Calculated properties

According to DFT-PBE, the rock-salt tin(II) telluride (001) surface (12.8 Å thick film) has a surface energy of 0.13 J/m².
According to DFT (LDA), the (110) surface of LiAlH4 (space group P-43m) (14.2 Å film) (remark: doubtful: it includes the strain energy of another functional's geometry) has a surface energy of 0.30 J/m².
At the DFT (r2SCAN) level, the (111) surface of NiAg3 (space group Pm-3m) (4.5 Å film) (remark: doubtful: it includes the strain energy of another functional's geometry) shows a surface energy of 1.06 J/m².
At the DFT (r2SCAN) level, the TaNbRu₂ (110) surface (space group No. 123) (8.7 Å thick film) shows a surface energy of 2.56 J/m².
According to DFT-PBEsol, the (100) surface of WMoNi4 (space group C2/m) (15.2 Å film) has a surface energy of 2.95 J/m².
According to DFT (r2SCAN), the (100) surface of PtNiGeSi (space group P21) (14.6 Å film) (remark: doubtful: it includes the strain energy of another functional's geometry) has a surface energy of 0.69 J/m².
According to rVV10, the Ni₂PAs (112̄0) surface (space group No. 187) (7.0 Å thick film) (remark: doubtful: it includes the strain energy of another functional's geometry) has a surface energy of 1.05 J/m².
At the DFT (r2SCAN) level, the quartz-type germania (0001) surface (7.6 Å thick film) shows a surface energy of 1.05 J/m².
At the rev-vdW-DF2 level, the Cs₂YAgF₆ (110) surface (space group No. 225) (13.3 Å thick film) (remark: doubtful: it includes the strain energy of another functional's geometry) shows a surface energy of 0.39 J/m².
At the DFT-PBEsol level, the GeSiO₄ (001) surface (space group No. 14) (4.7 Å thick film) shows a surface energy of 1.08 J/m².
At the DFT (r2SCAN) level, the BAl₂P₂As (100) surface (space group No. 44) (3.7 Å thick film) shows a surface energy of 0.76 J/m².
At the WC level, the Cu₂MnSn (001) surface (space group No. 63) (8.6 Å thick film) (remark: doubtful: it includes the strain energy of another functional's geometry) shows a surface energy of 1.17 J/m².
According to DFT-PBE, the zinc-blende mercury telluride (110) surface (11.8 Å thick film) has a surface energy of 0.12 J/m².
According to PET-OMAD-S (machine-learned potential), the InGa₂P₃ (101̄0) surface (space group No. 186) (3.4 Å thick film) has a surface energy of 0.56 J/m².
At the revPBE level, the (010) surface of MgZn2O3 (space group Imm2) (19.4 Å film) (remark: doubtful: it includes the strain energy of another functional's geometry) shows a surface energy of 0.83 J/m².
At the DFT-PBE level, the (11-20) surface of MgScGaO4 (space group R3m) (5.0 Å film) shows a surface energy of 1.21 J/m².